DFT results

- rhombohedral Ca3Mg2Ni13 [R-3m]: r2SCAN+rVV10 net magnetization 0.3 Bohr magnetons per atom